DFT results

According to r²SCAN+rVV10, the Zr<sub>3</sub>AlC<sub>2</sub> MAX phase (0001) surface has a specific surface energy of 2.08 J/m^2.
At the r²SCAN+rVV10 level, the BiSc<sub>3</sub>Te<sub>2</sub> (010) surface (Immm) shows a specific surface energy of 0.55 J/m^2.
At the r²SCAN+U level, Mn3MoO6 (R-3) shows a crystallographic density D<sub>x</sub> of 5.03 g/cm3 and a formation energy with respect to competing phases of 63 meV per atom.
At the r²SCAN, of the electrons alone, at long wavelengths level, LaYO3 (R3c) shows a birefringence Δn of 0.056 and a RI of 2.032.
According to r²SCAN+rVV10, Ba<sub>2</sub>GeP<sub>2</sub> (P2<sub>1</sub>/c) has a crystallographic density D<sub>x</sub> of 4.62 g/cm3, a formation energy with respect to competing phases of -32 meV per atom and a cohesive energy of the solid of 4.19 eV per atom.
As measured, CaSiO3 (C2/c) has a formation enthalpy of -377.4 kcal/mol (α (pseudowollastonite), 298 K). According to r²SCAN0, two-layer pseudowollastonite (CaSiO3) (C2/c) has a heat of formation of -3.31 eV per atom.
According to DFT (r2SCAN), Y<sub>2</sub>Ir<sub>9</sub>B<sub>6</sub> (P6/mmm) has a bulk modulus B<sub>0</sub> of 257 GPa.
According to an optimally tuned hybrid (PBE-based), Sr<sub>2</sub>Pb<sub>3</sub>O<sub>8</sub> (C2/m) has a tuned short-range exact-exchange admixture of 19.4 % and a ⟨r²⟩ − ⟨r⟩² of the Wannier function used for tuning of 1.07 Å².
At the r²SCAN with independent particles and HSE06's gap, where absorption reaches 1 per μm level, Gd<sub>2</sub>Mo<sub>3</sub>O<sub>12</sub> (gadolinium molybdate) (C2/c) shows a threshold energy hν for an absorption coefficient of 1 per micron of 4.83 eV.
According to r²SCAN+rVV10, with independent particles, trigonal thallium(I) molybdate (gap: own, wavelength: 2000, pitch: 900, height: 1000) has a 2000 nm refractive index (RI) of the film of 2.27 and a film k at 2000 nm of 0.00.
At the DFT (r2SCAN) level, the (10-11) surface of Zr3O2 (R-3c) shows an E<sub>vac</sub> − E<sub>F</sub> of 2.91 eV.
At the DFT (r2SCAN) level, Sr<sub>3</sub>Ir (Pnma) shows a V/N of 35.6 Å³ per atom.
According to DFT (r2SCAN), Er<sub>2</sub>Mn<sub>2</sub>Si<sub>2</sub>C (C2/m) (remark: 4f moments left out) has a max. atomic moment of 2.33 μB, a magnetization of 0.00 T, an absolute DOS spin polarization at E<sub>F</sub> of 0.00 % and an E(lowest non-FM order) − E(FM) of -103 meV per magnetic atom.
According to DFT (r2SCAN), the (001) surface of beta-Ta2H (C222) has a specific surface energy of 2.13 J/m^2.
According to r²SCAN+rVV10, MgZrBi (P4/nmm) has a bulk modulus B<sub>0</sub> of 69 GPa.
At the DFT (r2SCAN) level, Zr<sub>3</sub>SnO<sub>8</sub> (P-1) shows a shear modulus G of 81 GPa and a Young's modulus of 214 GPa.
According to perturbation theory (r²SCAN), Cd3Te2Se (Cc) has an ε<sub>inf</sub> specified in the AMSET settings of 7.2.
According to Boltzmann equation in r²SCAN, LiMgAlMo<sub>3</sub>O<sub>12</sub> (P-1) has a r2SCAN BTE coherent share of κ<sub>lat</sub> at 300 K of 33.89 %, a lattice thermal conductivity anisotropy ratio κ<sub>max</sub>/κ<sub>min</sub> at 300 K (BTE, r2SCAN) of 1.25, a smallest principal value of the lattice thermal conductivity tensor at 300 K calculated with the r²SCAN functional of 1.51 W/m-K, a mean relative phonon linewidth at 300 K (BTE, r2SCAN) of 4.00 % and an isotropic average of the lattice thermal conductivity tensor at 300 K (Boltzmann transport, r2SCAN meta-GGA) of 1.67 W/m-K.
At the DFT (r2SCAN) level, the LiCa<sub>3</sub>Ga<sub>3</sub> (100) surface (C2/m) shows a specific surface energy of 0.72 J/m^2.
At the DFT (r2SCAN) level, the Hf<sub>2</sub>ZnSb<sub>3</sub> (111) surface (P-4m2) shows a specific surface energy of 0.94 J/m^2.
At the DFT (r2SCAN) level, GdV2O4 (I41/amd) shows a crystallographic density D<sub>x</sub> of 6.71 g/cm3, a formation energy with respect to competing phases of 53 meV per atom, a cohesive energy of the solid of 6.45 eV per atom and a density of states at the Fermi level of 0.10 per eV per atom.
At the DFT (r2SCAN) level, Hf<sub>6</sub>NiSn<sub>2</sub> (P-62m) shows a V/N of 20.6 Å³ per atom.
At the full matrix elements in PBEsol, on HSE06's bands level, AgAl<sub>3</sub>P<sub>2</sub>Te<sub>2</sub> (P-4m2) shows a hole mobility calculated with full matrix elements of 41 cm²/Vs.
According to DFT (r2SCAN), NaCa2OsO6 (P21) has a max. atomic moment of 0.44 μB, a magnetization of 0.09 T, an absolute DOS spin polarization at E<sub>F</sub> of 100 % and an E(lowest non-FM order) − E(FM) of 17 meV per magnetic atom.
According to DFT (r2SCAN), ScAgAl<sub>2</sub> (Pnma) has a calculated band gap of 0.00 eV.
At the r²SCAN+rVV10 level, anti-Ruddlesden-Popper Sr<sub>4</sub>P<sub>2</sub>O (I4/mmm) shows a V/N of 26.1 Å³ per atom.
At the perturbation theory (r²SCAN) level, Ba2Zn2Sb2O (P63/mmc) shows an ε<sub>inf</sub> specified in the AMSET settings of 10.6.
At the Boltzmann equation in PBEsol level, NaBiO<sub>2</sub> (C2/c) (temperature: 300, grain: 20) shows an average phonon thermal conductivity at 300 K from Boltzmann transport with the PBEsol functional of 2.12 W/m-K, a lattice thermal conductivity along the least conductive direction at 300 K (BTE, PBEsol) of 1.43 W/m-K, a κ<sub>L</sub>,max/κ<sub>L</sub>,min at 300 K from the PBEsol phonon BTE of 2.04, a mean relative phonon linewidth at 300 K (BTE, PBEsol) of 6.78 %, a relative contribution of phonon coherences to the lattice thermal conductivity at 300 K (BTE, PBEsol) of 13.84 % and an average lattice thermal conductivity for a grain size of 20 nm at 300 K (BTE, PBEsol) of 1.32 W/m-K.
At the DFT (r2SCAN) level, Sc<sub>4</sub>GeS<sub>2</sub> (I4/mmm) shows a crystallographic density D<sub>x</sub> of 3.65 g/cm3, a formation energy with respect to competing phases of 132 meV per atom, a cohesive energy of the solid of 5.13 eV per atom and a density of states at the Fermi level of 0.53 per eV per atom.
According to hybrid DFT (HSE06), Y<sub>2</sub>SiP (Cmcm) has a calculated band gap of 0.00 eV.
At the DFT (r2SCAN) level, NiCoAs<sub>2</sub>S<sub>2</sub> (P2<sub>1</sub>) shows a heat of formation of -0.42 eV per atom.
Measurements on Ga2GeO5 (Pnnm) find a density of 4.98 g/cm³. According to r²SCAN+rVV10, Ga<sub>2</sub>GeO<sub>5</sub> (P-1) has a crystallographic density D<sub>x</sub> of 5.80 g/cm3, a formation energy with respect to competing phases of 18 meV per atom and a cohesive energy of the solid of 5.08 eV per atom.